Calculated properties

| compound | system | method | remark | activation barrier (from the molecule's lowest state beside the bond) [eV] |
|---|---|---|---|---|
| vitreous Na2Si2O5 | reaction Si-O + HF → Si-F + H-O of one molecule with one Si-O bond, at one 1.64 Å bond picked as typical, with the attacked Si bonded to 4 O, and the leaving O to 2 Si at an angle of 130° to the bond | r2SCAN on r2SCAN+rVV10 geometries | barely checked against measurements; a learned potential made the glass; other bonds change too; probably about 0.2 eV too low, to judge by coupled cluster on molecules; the search is unsure in glasses with a metal; the highest of 2 saddles; includes the molecule's move from another atom, where it may react more easily | 1.84 |